Calculated properties

* SrZrO3(001) [Pnma] grown on GaAs(110) [F-43m]: r2SCAN+rVV10 interfacial work of separation 1.25 J/m2, minimum interfacial distance 1.92 Å, interface dipole (ID) -1.36 eV
* Pb(111) deposited on Al-terminated Ti2AlN(0001): r2SCAN+rVV10 interfacial work of separation 1.33 J/m2, work of adhesion (lesser of the work of separation and twice the metal surface energy) 0.931 J/m2, equilibrium wetting angle θeq 0 degrees, equilibrium interfacial distance d0 2.56 Å
* Cmcm LaRh(010) on P4/mmm NbRu(101): r2SCAN+rVV10 interfacial work of separation 2.58 J/m2, minimum interfacial distance 2.58 Å, contact potential difference Φ(film) − Φ(substrate) -1.58 eV
* Pnma Ru2Si(001) on Fm-3m TiN(100): r2SCAN+rVV10 interfacial work of separation 2.32 J/m2, minimum interfacial distance 1.82 Å, contact potential difference Φ(film) − Φ(substrate) 1.91 eV